reaction Mo(CH2CHCH2)Cp(CO)2* + H* → Mo(CH2CHCH2)(CO)2* + CpH* on Mo(110) precovered with 4.6 H per nm², surface cell area 1.75 nm² / rev-vdW-DF2 (remark: the barrier may be far too high, as the path may not begin at the reactant's lowest pose; the barrier may be too low, as DFT didn't follow the whole path; DFT didn't follow the whole path) / Mo–C distance in the transition state, breaking bond 3.40 Å / transition-state C–H distance for the bond being formed 1.12 Å / magnitude of the imaginary frequency at the transition state in the rigid-slab approximation 33 cm⁻¹ / transition-state net Bader charge of the adsorbate -2.88 e / ΔZPE‡ (forward) 0.01 eV